Task: estimate the HSE06 result for a substitutional Be impurity at the Ga site complexed with a substitutional Be impurity at the Ga site in alpha-gallium mononitride (charge -1, spin 1/2, about Cs symmetry, nucleus: Be with 3 N at 1.70 to 1.72 Å, part of the defect, 2.71 Å from the atom with the most spin).
Answer: isotropic ⁹Be hyperfine coupling a 1.29 MHz, axial ⁹Be hyperfine coupling b (A∥ = a + 2b) -0.61 MHz, quadrupole coupling eQVzz/h of ⁹Be 2.13 MHz, field-gradient asymmetry η 0.04, net spin on the atom (in its Voronoi cell) 0.011 electrons and net s spin on the atom (in its PAW sphere) -0.001 electrons